Computed values

Ba$_{3}$O [Cmme] by GGA-PBEsol => density of states within about 0.2 eV of the Fermi energy 1.216 states/eV per atom
Cu$_{5}$Se$_{2}$O [P2$_{1}$/m], I incorporated on the Se sublattice (I$_{Se}$), 1 in 8 by GGA-PBEsol => density of states within about 0.4 eV of the Fermi energy 0.344 states/eV per atom
CaPtAl$_{4}$ [P2$_{1}$/m], Pb incorporated on the Al sublattice (Pb$_{Al}$) (4-fold site), 1 in 16 by HSE06 hybrid DFT (remark: doubtful: it includes the strain energy of another functional's geometry) => ΔE$_{sub}$ 1.41 eV
(11$\bar{2}$0) Y$_{2}$CuAl$_{3}$ surface [P3m1], 8.9 Å film by HISS (remark: doubtful: it includes the strain energy of another functional's geometry) => surface energy 1.47 J m⁻²
Sn$_{3}$Ge$_{9}$Si$_{2}$ [P1] by r2SCAN meta-GGA => calculated E$_{LUMO}$ − E$_{HOMO}$ 0.128 eV
TlNO2 [P3121] by GGA-PBEsol => C33 42.45 GPa, C44 8.81 GPa, Poisson's ratio from the Hill-averaged bulk and shear moduli 0.330, polycrystalline longitudinal sound velocity 2.478 km/s, transverse sound velocity v$_{t}$ of the polycrystalline aggregate 1.248 km/s, θ$_{D}$ from elastic constants 165.7 K
Hf$_{2}$Zr$_{2}$C$_{3}$ [P$\bar{1}$] by GGA-PBEsol (remark: doubtful: it relaxed to a cell whose proportions differ from the given one's by over 8%) => density of states within about 0.2 eV of the Fermi energy 0.338 states/eV per atom, Voigt–Reuss–Hill shear modulus 135.8 GPa, Young's modulus (Voigt–Reuss–Hill average) 328.1 GPa, Poisson's ratio from the Hill-averaged bulk and shear moduli 0.208, polycrystalline longitudinal sound velocity 6.199 km/s, transverse sound velocity v$_{t}$ of the polycrystalline aggregate 3.765 km/s
(11$\bar{2}$0) SrMgZn surface [P$\bar{6}$m2], 9.6 Å film by r2SCAN meta-GGA => electron work function 3.09 eV
Ba$_{2}$IrO$_{4}$ [I4/mmm], Rb incorporated on the Ba sublattice (Rb$_{Ba}$), 1 in 10 by r2SCAN meta-GGA => unit-cell edge length a 3.994 Å, cell parameter along the c axis 13.44 Å, average distance from the dopant site to its 9 nearest neighbors 2.893 Å, volume change per atom -0.202 %
(100) BaSrW$_{2}$O$_{8}$ surface [I$\bar{4}$m2], 11.8 Å film by r2SCAN meta-GGA => surface energy 0.32 J m⁻²
CoTeS, B incorporated on the S sublattice (B$_{S}$) in a sheet, 1 in 12 by GGA-PBEsol (remark: doubtful) => electron work function 4.35 eV
LiFeSn2O6 [R3] by SCAN (remark: doubtful) => electron effective mass 3.52 m_0